First-principles data

[DFT-PBE] Pd-Zn-Al compound PdZnAl4 (I422), -1.2% equibiaxial strain in (100): density of electronic states g(E) within roughly 0.2 eV on either side of the Fermi level = 0.357 states/eV per atom, E_strain = 2.887 meV/atom, half-trace of the in-plane stress tensor (compression negative) = -2.191 GPa
[DFT-HSE06] rutile titanium dioxide (P4_2/mnm), +1.8% [110]/[001] shear strain: calculated minimum direct band gap = 3.307 eV; vs expt.: unstrained TiO2 (rutile, P42/mnm): smallest direct gap 3.2 eV
[DFT-r2SCAN] zinc vanadium fluoride ZnVF5 (C2/c): magnetic moment per atom = 0.29 μB/atom
[PBE+U] cesium rubidium manganese oxide CsRbMnO3 (Cmce): magnetic moment per atom = 0.50 μB/atom
[rev-vdW-DF2] YGaAl4N6 (Cm), -0.5% biaxial strain in the (001) plane (remark: doubtful): harmonic average of the effective mass of holes over crystal directions = 3.119 m₀
[DFT (LDA)] Hf-Ta-Ga compound Hf3Ta2Ga3 (P6_3/mcm): density of electronic states g(E) within roughly 0.4 eV on either side of the Fermi level = 0.499 states/eV per atom
[DFT-r2SCAN] Hf2WSiO8 (Pm): volume = 11.0 A^3/atom
[PET-MAD-S 1.6 (machine-learned potential)] tin lead silicide Sn2Pb3Si3 (R3m), -1% equibiaxial strain in (0001): E_strain = 1.673 meV/atom, half-trace of the in-plane stress tensor (compression negative) = -0.893 GPa
[DFT-PBEsol] lanthanum lutetium aluminum oxide LaLuAl2O6 (P2_1/c): heat of formation = -3.16 eV/atom
[DFT-PBEsol] Fe-Co compound Fe3Co5 (Pmm2), -1.6% equibiaxial strain in (010) (remark: doubtful): magnetic moment per atom = 0.78 μB/atom
[HSE06@PBE] hydrophilite (calcium chloride), +1.2% equibiaxial strain in (010) (remark: doubtful: the cell may not be fully relaxed): calculated band gap = 6.83 eV; vs expt.: unstrained CaCl2 (Pnnm): band gap 10.5 eV (single crystal, XPS and quantum yield)
[GFN1-xTB (tight binding)] Ge3Si (C2/m), -3% biaxial strain in the (001) plane: minimum optical phonon frequency ω_min at the Γ point (imaginary modes negative) = 44.59 1/cm